Simulation summary

r2SCAN+U predicts that CsCoO2 (I-42d) has a volume of 18.2 Å³/atom.